{"compound": "antipolar Pbca phase of ZrO2 with In substituted on 6.25% of the cation sites and 1.56% of the O sites vacant for charge compensation", "system": "in-plane lattice fixed to the polar phase's (111) plane at 0% biaxial strain, most stable orientation of this phase, one Zr30In2O63 special quasirandom structure", "method": "r2SCAN+rVV10", "mean net Bader charge of In [e]": 2.01, "mean net Bader charge of Zr [e]": 2.69, "mean net Bader charge of O [e]": -1.34}